Crystal, Symmetry, Case, Method, Remark, Energy relative to the P213 structure [meV/atom]
cobalt monosilicide (CoSi), F-43m, -, rSCAN, doubtful: it includes the strain energy of another functional's geometry, 989.4
ruthenium monosilicide (RuSi), P63/mmc, wurtzite-type initial configuration, rSCAN, doubtful: it includes the strain energy of another functional's geometry, 617.9
FeSi, P63/mmc, started as wurtzite, DFT-LDA, doubtful: it includes the strain energy of another functional's geometry, 865.2
SiO2, I41/amd, -, SCAN, -, 190.1
nickel monosilicide (NiSi), P63/mmc, wurtzite-type initial configuration, MACE-MPA-0 (machine-learned potential), -, 405.6
manganese monosilicide (MnSi), Pm-3m, -, optB88-vdW, doubtful: it includes the strain energy of another functional's geometry, 143.5